Calculated properties

Formula	Case	Method	Remark	Core-level C 1s binding-energy shift (relative to C bonded to 2 H, C and Ga in gaseous GaEt3, after adding the adsorbate-free surface's work function) [eV]
bare TiN(100) surface	C atom (in C4H10Ga; bonded to 2 H, C and Ga; one of 2 alike) of the adsorbed product of the step GaEt3 → GaEt2* + Et*, θ = 0.86 nm⁻²	RPBE ΔSCF on r2SCAN+rVV10 geometries	not checked against measurements; the product may have lower forms	-2.65